Ni (Fm-3m), Pd on Ni's site
functional: DFT (PBEsol)
site-projected magnetic moment at the solute, μ_solute: 0.2 μ_B
defect-induced magnetic moment change ΔM: -0.4 μ_B

As substitutional at the S site of freestanding single-layer 1T-SnS2
functional: HSE06 hybrid DFT
remark: such values missed their lab check
(+/-) level relative to the valence band maximum: 1.35 eV
(+/-) level's depth below the conduction band minimum: 1.17 eV
vacuum-aligned ε(+1/-1): -6.09 eV

outward diffusion of H at the Al-terminated γ-TiAl(110) surface, indices of the four-atom cell, 1.5 H atoms/nm², from its most stable site 2.15 to 4.3 Å deep to that up to 2.15 Å deep, no tunneling
functional: RPBE + harmonic transition-state theory on rescaled rev-vdW-DF2 geometries and vibrations
remark: not checked against measurements
base-10 logarithm of the rate constant in s⁻¹ at 200 °C: 11.6
base-10 logarithm of the rate constant in s⁻¹ at 300 °C: 11.9
base-10 logarithm of the rate constant in s⁻¹ at 400 °C: 12.1

GaN, B_{Ga}-O_{N} pair, charge +1, atom: N with 1 B at 1.53 Å and 3 Ga at 2.03 Å, 1.5 Å from the defect
functional: r2SCAN meta-GGA
QTAIM atomic charge of N in the ground state: -1.82 e
Bader charge difference Δq of N (defective minus pristine crystal): -0.21 e

pristine (110) surface of NiAl, tetrakis(dimethylamido)hafnium adsorbed on a full inhibitor layer of aniline (bound by aniline → C6H6N* + ½ H2; 4.3 per nm²), less one molecule per cell,, 0.92 nm² of surface per supercell
functional: transition-state theory on r2SCAN+rVV10
remark: not checked against measurements; crowded by its periodic images; with estimated vibrations
Arrhenius activation energy of molecular desorption at 250 °C: 0.72 eV
log₁₀ of the Arrhenius prefactor for desorption of the intact molecule, in s⁻¹, at 250 °C: 19.1
log10 of the molecular desorption rate constant in s⁻¹ at 150 °C: 10.5
log10 of the molecular desorption rate constant in s⁻¹ at 250 °C: 12.2

amorphous HfO2 with 6.7 OH/nm², reaction [C2H5S]* + HfCl4 → Cl* + [C2H5S]HfCl3 at a full inhibitor layer of ethanethiol (bound by EtSH + OH* → C2H5S* + H2O; 3.3 per nm²), less one molecule per cell,, 1.19 nm² of surface per supercell
functional: HSE06-D3(BJ)//r2SCAN+rVV10
remark: not checked against measurements; in the adsorbed product the ligand only bridges to the surface; one patch of a glass that a learned potential made
adsorbed-product state energy with respect to the isolated reactants: -1.73 eV

gas-phase reaction Al(N(CH3)2)2(EtCp) → AlH(N(CH3)2)(EtCp) + CH3NCH2
functional: transition-state theory on ωB97M(2)//PBE0-D3(BJ) with Lindemann falloff
remark: the same calculation in ωB97M-V missed its lab check on main-group rates
log10(k_uni/s⁻¹) at 300 °C, 100 Pa N2 buffer gas: -3.4

orthorhombic PdSi (Pnma, No. 62), vacancy-mediated Si self-diffusion jump, d = 3.45 Å, Δ(x, y, z) = (0, -1, 0) in fractional coordinates
functional: r2SCAN meta-GGA
remark: not checked against measurements; the jump passes through an intermediate minimum
migration energy Em: 0.90 eV

AlN, N_{i}-N_{i} pair, charge 0, atom: Al with 6 N at 1.86 to 2.31 Å, 1.9 Å from the defect
functional: PBEsol ΔSCF on r2SCAN geometries
remark: such values missed their lab check, which had only other elements
Al 2p core-level shift relative to the perfect crystal: 0.14 eV

bare Ge(001)-2×1 surface, reaction P (second layer) + Ge (top layer) → P (top layer) + Ge (second layer) (direct exchange between the top two layers; the two bonded atoms swap places directly, with no adatom or vacancy to help), slab model with a 2.56 nm² lateral cell
functional: HSE06-D3(BJ)//r2SCAN+rVV10
remark: not checked against measurements; its electronic state is in doubt
energy of the products relative to the reactants: -0.21 eV
reaction energy for forming the product at the most favorable site found: -0.29 eV

Sn substituting for Al at the Σ3 (112)[1-10] symmetric tilt grain boundary in CsCl-type RuAl, 2.29 solute atoms per nm²
functional: r2SCAN + Landauer transport
remark: this method missed its lab check on pure metals' clean boundaries; may not be converged
impurity-induced excess boundary resistance (resistance × area): -0.028 fΩ m²
specific resistance: 0.627 fΩ m²
1 − T̄ (T̄ = mean electron transmission probability): 46.2 %
Landauer conductance per unit area: 0.7363 ×10¹⁵ S/m²

amorphous phase of In-Ga-Zn-O with 5:1:6 cation stoichiometry, In atom (bonded to 6 O; to 7 O without the defect; 2.90 Å from the defect) at interstitial H (charge +1; as a hydroxyl; nearest metals Zn at 2.2 Å, Zn at 2.3 Å, Zn at 2.4 Å, In at 2.8 Å and In at 2.9 Å)
functional: HSE06 on r2SCAN geometries
remark: such values missed their lab check, which had only other elements; a learned potential made the glass
¹¹⁵In NMR quadrupolar coupling parameter C_Q: -302 MHz

gaseous CH2=CHCN, name: acrylonitrile
functional: ωB97X-D3(BJ)
bond length r(C-H): 1.084 angstrom
minimum C-C bond length: 1.328 angstrom
longest C–C bond: 1.438 angstrom
bond length r(C-N): 1.150 angstrom

gas-phase reaction Ga(allyl)Me2 → GaMe2 + allyl
functional: a collision-limit estimate on ωB97M(2)//PBE0-D3(BJ)
remark: not checked against measurements
upper-bound log10 k(p→∞) at 200 °C, with k in s⁻¹: -10.0
upper-bound log10 k(p→∞) at 300 °C, with k in s⁻¹: -5.1
upper-bound log10 k(p→∞) at 400 °C, with k in s⁻¹: -1.6

MgO in the rock-salt structure with Be occupying 4 of the 16 Mg sites in the cell, single SQS, (001) film under -2% biaxial strain, space group P1
functional: r2SCAN+rVV10
remark: not checked against measurements
average Be bond length: 1.591 angstrom
minimum Be bond distance d_min: 1.538 angstrom
effective coordination number of Be: 2.9
largest beryllium shift from the ideal position: 0.91 angstrom
average Mg bond length: 2.060 angstrom
minimum Mg bond distance d_min: 1.945 angstrom

amorphous phase of In-Ga-Zn-O with 10:1:1 cation stoichiometry, O atom (bonded to 4 In; 3.45 Å from the defect) at an O vacancy (charge +2; the missing O was bonded to 4 In; nearest metals In at 2.1 Å, In at 2.3 Å, In at 2.7 Å, In at 2.9 Å and In at 3.2 Å)
functional: r2SCAN meta-GGA
remark: such values missed their lab check; a learned potential made the glass
oxygen-17 quadrupolar coupling C_Q: -2.49 MHz
asymmetry parameter of the nuclear quadrupole interaction: 0.81

amorphous SiO2 with 4.1 OH/nm², HfCl4 adsorbed on a full inhibitor layer of butyl(dimethylamino)dimethylsilane (bound by SiMe2(nBu)(NMe2) + H* → SiC6H15* + C2H7N; 2.1 per nm²), less one molecule per cell,, 1.45 nm² of surface per supercell
functional: rev-vdW-DF2//r2SCAN+rVV10
remark: not checked against measurements; one patch of a glass that a learned potential made; the slab has a lower form
E_ads of the molecule (negative = bound): -0.76 eV

the reaction cyclo[CH(SiCl)CHCHCHCH]* → cyclo[CH(Si)CHCHCHCH]* + Cl* on Si-terminated NiSi2(111)
functional: harmonic transition-state theory on rev-vdW-DF2
remark: this method missed its lab check on barriers
200 °C forward rate constant, log10(k/s⁻¹): 7.1
300 °C forward rate constant, log10(k/s⁻¹): 8.0
400 °C forward rate constant, log10(k/s⁻¹): 8.7
log10(k_rev/s⁻¹) at 300 °C, per site at unit coverages: 7.4

atomic H adsorbed on β-Si3N4(0001) with 6.0 OH and 6.0 NH per nm², coverage 0.67 per nm²
functional: HSE06-D3//r2SCAN+rVV10
remark: not checked against measurements; the surface is metastable, as it has a lower form
adsorption energy E_ads (negative = exothermic): -0.04 eV
Ead referenced to 0.5 H2: 2.22 eV

neutral B atom interacting with a neutral Mo atom in vacuum, spin treatment: unrestricted, state: lowest found
functional: scalar-relativistic r2SCAN
S² expectation value at an internuclear distance of 0.125 Å: 0.75
S² expectation value at an internuclear distance of 0.15 Å: 0.75
S² expectation value at an internuclear distance of 0.2 Å: 0.75
S² expectation value at an internuclear distance of 0.25 Å: 0.75
S² expectation value at an internuclear distance of 0.3 Å: 0.76
S² expectation value at an internuclear distance of 0.35 Å: 0.75

otherwise clean Si(001)-2×1 with one Ge atom in the nearest like top site not bonded to the site, reaction SiH2* → SiH* + H* (decomposition of an adsorbed fragment; the group's H moves to a surface Si atom that is two bonds from its site) bridging the two atoms of one dimer (Si and Si), slab model with a 2.36 nm² lateral cell
functional: rev-vdW-DF2//r2SCAN+rVV10
remark: r2SCAN+rVV10 missed its lab check on barriers; the path was followed in a higher electronic state
reaction barrier: 1.01 eV
barrier for the reverse reaction: 0.84 eV

bare amorphous Al2O3, Si atom (in SiH3; bonded to 3 H, and to O of the surface) of reacted SiH4 (split into SiH3 (on O) and H (on Al)), coverage 0.90 per nm²
functional: PBEsol ΔSCF on r2SCAN+rVV10 geometries
remark: not checked against measurements; one small patch, and a learned potential made the glass; other products may be lower
Si 2p3/2 XPS peak shift in binding energy, referenced to Si with 4 bonded H neighbours in SiH4 vapour: 0.14 eV

aqueous reaction SiF3(N(SiH3)2) + H3PO4 → SiF3(OP(O)(OH)2) + SiH3(NHSiH3), undissociated species, c = 1 mol/L, pure H2O as implicit solvent only
functional: ωB97M-V/C-PCM//B3LYP-D4
remark: checked against only a few measurements
Gibbs free energy of reaction at 25 °C: -17.0 kJ/mol

H at an interstitial site in amorphous Ga-Zn oxide (Ga:Zn = 1:5 at. ratio), independent structural model 7 with 150 atoms
functional: HISS
remark: a learned potential made the glass; the activation energy is too high, to judge by measurements
minimax barrier for long-range diffusion starting at the lowest-energy site, charge state +1: 1.63 eV

Cl-covered Si(001)-2×1 with rebonded SB steps, reaction SiH2(g) + Cl* → SiH2Cl* (insertion in a surface bond) at a surface Si atom that is rebonded to a step, 4.73 nm² cell
functional: rev-vdW-DF2//r2SCAN+rVV10
remark: not checked against measurements; a structure isn't fully relaxed
adsorption energy before reaction, E(adsorbed) − E(separated): -1.71 eV
ΔE_rxn from the separated reactants to the product, at the most favourable site found: -2.80 eV

the reaction SiClI3* → SiClI2* + I* on Si-terminated TiSi(210) (axes b < c < a)
functional: harmonic transition-state theory on rev-vdW-DF2
remark: this method missed its lab check on barriers; it probably has a faster way to split
log10(k_rev/s⁻¹) at 300 °C, per site at unit coverages: 4.0
log₁₀ of the surface reaction probability per collision from the gas phase at 300 °C: 0.0

4H-SiC (P63mc), Sc on C's site, on the 2b site with 4 Si neighbours at a mean 1.88 Å
functional: r2SCAN with HSE06 band edges
remark: less sure for a partly filled d or f shell; the host's gap may be too narrow; this method missed its lab check
(2+/+) level relative to the valence band maximum: 1.07 eV
(2+/+) level's depth below the conduction band minimum: 2.06 eV

monoclinic HfO4Zr (Pc, No. 7), La_{Hf}-H_{i} pair, ordered alloy, lowest-energy configuration for each charge state
functional: DD-r2SCAN
remark: not checked against measurements
(0/2-) level relative to the valence band maximum: 4.22 eV
pressure derivative of the (0/-2) level position above the valence-band maximum: 4 meV/GPa
pressure coefficient of the (0/-2) transition level relative to the conduction band, as depth below the CBM: 9 meV/GPa

gaseous AsClBr2, name: dibromochloroarsine
functional: r2SCAN-D4//ωB97X-D3(BJ)
remark: this method's mean absolute error is over its lab check's limit
ionization energy without geometry relaxation: 10.02 eV

Gd-doped monoclinic HfO2 (P21/c) with Gd on 12.5% of cation sites and charge-compensating vacancies on 3.12% of O sites, epitaxially strained to the (001) plane of the polar phase at 0% biaxial strain, in its own lowest-energy orientation, single Hf28Gd4O62 SQS
functional: DFT (PBEsol)
remark: not checked against measurements
smallest of the three pseudocubic lattice parameters: 5.063 angstrom
intermediate pseudocubic lattice constant: 5.250 angstrom
pseudocubic long-axis length: 5.307 angstrom

an isolated pair of neutral Zr and Tc atoms, lowest electronic state found, spin-unrestricted
functional: scalar-relativistic r2SCAN
net number of unpaired electrons at 1.5 Å: 1
net number of unpaired electrons at 1.6 Å: 1
net number of unpaired electrons at 1.8 Å: 1

B in place of one Ti atom 4.5 Å below the Si-terminated C49-TiSi2(021) surface, axes a < c < b, B relaxes off the site
functional: rev-vdW-DF2
remark: the real surface would probably be partly covered by its own adatoms; a host atom moved far off its site
height of the boron atom over the uppermost atoms of the pristine surface: -2.61 angstrom
distance of B from the ideal lattice position: 1.91 angstrom
B–Si NN distance: 2.08 angstrom
B–Ti NN distance: 2.49 angstrom
Bader charge of the boron atom: -1.03 e
maximum host-atom displacement Δr_max: 1.27 angstrom